{"compound": "Ti2CS", "space_group": "P63/mmc", "method": "r2SCAN+rVV10", "net moment [μB per atom]": 0.00}
{"compound": "Sc4NiPt3", "space_group": "Im-3m", "method": "r2SCAN", "net moment [μB per atom]": 0.00}
{"compound": "TaSn₂", "space_group": "Fddd, No. 70", "method": "r2SCAN", "net moment [μB per atom]": 0.00}
{"compound": "divanadium nitride", "space_group": "Pnnm, No. 58", "method": "r2SCAN", "net moment [μB per atom]": 0.00}
{"compound": "strontium carbonate", "space_group": "R3m, No. 160", "method": "r2SCAN", "net moment [μB per atom]": 0.00}
{"compound": "CsHf(OH)₅", "space_group": "Cm, No. 8", "method": "r2SCAN", "net moment [μB per atom]": 0.00}
{"compound": "TaSeS", "space_group": "P-3m1", "method": "r2SCAN+rVV10", "net moment [μB per atom]": 0.00}
{"compound": "beta-NaFeO2-type magnesium silicon nitride", "method": "r2SCAN+rVV10", "net moment [μB per atom]": 0.00}
{"compound": "Fr₂NaAsI₆", "space_group": "Fm3̄m, No. 225", "method": "r2SCAN+rVV10", "net moment [μB per atom]": 0.00}
{"compound": "silicon dibromide", "space_group": "Cmcm, No. 63", "method": "r2SCAN+rVV10", "net moment [μB per atom]": 0.00}
{"compound": "Hf2TiN", "space_group": "Amm2", "method": "r2SCAN", "net moment [μB per atom]": 0.00}
{"compound": "BaCu₆As₂", "space_group": "P4/mmm, No. 123", "method": "r2SCAN", "net moment [μB per atom]": 0.00}
{"compound": "LuCuSi", "space_group": "P6₃/mmc, No. 194", "method": "PBEsol", "net moment [μB per atom]": 0.00}
{"compound": "SrAuSeF", "space_group": "Cmme, No. 67", "method": "r2SCAN+rVV10", "net moment [μB per atom]": 0.00}
{"compound": "V14OsSb", "space_group": "C2/m", "method": "r2SCAN", "remark": "the magnetic order is undecided", "net moment [μB per atom]": 0.11}
{"compound": "ZrIrAs", "space_group": "Pnma", "method": "r2SCAN+rVV10", "net moment [μB per atom]": 0.00}